First-principles data

LaAgMo2O8 (space group I-4) by HSE06 hybrid DFT -> a 5.391 angstrom, length of lattice vector c 11.70 angstrom
trigonal MnFeSi (space group P3m1, #156), neutral Mn_{Fe} center (next to 2 Mn and 6 Si), 36-site supercell by r2SCAN meta-GGA (remark: not the ground state; doubtful) -> total spin moment ms of the cell 11 μ_B, maximum spin magnetic moment on a single atom 2.817 μ_B
orthorhombic BaCa3Ge2 (space group Pmc21, #26), (110)-oriented surface, t_film = 8.6 Å by TM (remark: doubtful: it includes the strain energy of another functional's geometry) -> surface energy 0.78 J/m^2
hexagonal Nb5Pt3O (space group P63/mcm, #193) by DFT (PBEsol) -> electronic density of states near the Fermi level (within about 0.4 eV) 0.732 states/eV per atom
tetragonal Mg3MnO4 (space group I4/mmm, #139), (100)-oriented surface, t_film = 4.3 Å by r2SCAN meta-GGA (remark: not the ground state) -> maximum spin magnetic moment on a single atom 4.304 μ_B
scheelite yttrium lithium fluoride, neutral V_{Y} center, 24-site supercell by DFT (PBEsol) -> total spin moment ms of the cell 3 μ_B, maximum spin magnetic moment on a single atom 0.474 μ_B
trigonal BaMnWO6 (space group P312, #149) by r2SCAN meta-GGA (remark: doubtful) -> effective mass of electrons 2.55 mₑ
nickel, Cr_{Ni} center, 1 in every 27 substituted by HSE06 hybrid DFT (remark: doubtful: the cells may be in different spin or electronic states, so their differences needn't come from the stated change) -> electronic density of states near the Fermi level (within about 0.4 eV) 0.286 states/eV per atom, DOS spin polarization near EF -11.23 %, total spin moment ms of the cell 26.37 μ_B, maximum spin magnetic moment on a single atom 3.227 μ_B